Calculated properties

| Compound | Space group | Theory | Result |
|---|---|---|---|
| Hf3Nb3B4 | Amm2 | HSE06 hybrid DFT | calculated band gap 0.00 eV |
| AlCuCo | No. 11 | r2SCAN meta-GGA | shortest distance between two atoms 2.443 Å |